Computed values

Within GFN1-xTB (tight binding), the lead silicide PbSi7 (space group Cm) (remark: without LO-TO splitting) is found to have a highest phonon wavenumber at q = 0 (without LO–TO splitting) of 454 1/cm.
Within DFT (PBEsol), Al3Ga4NSb6 (space group R3m) (remark: without LO-TO splitting) is found to have a highest phonon wavenumber at q = 0 (without LO–TO splitting) of 579 1/cm.